Calculated properties

Q: What does BEEF-vdW give for the (10-10) surface of Y2CuAl3 [No. 194] (14.3 Å film) (remark: doubtful: it includes the strain energy of another functional's geometry)?
A: The E_surf is 1.36 J m-2.

Q: What does HISS give for Mg2RhNiSb2 [No. 15]?
A: The DOS near E_F (about ±0.4 eV) is 0.324 states/eV per atom.

Q: What does HSE06 give for the (100) surface of Ba4BiI5 [No. 71] (5.2 Å film)?
A: The electron affinity χ is 2.00 eV.

Task: estimate the r2SCAN result for Ta4Au [No. 69].
Answer: DOS near E_F (about ±0.2 eV) 0.907 states/eV per atom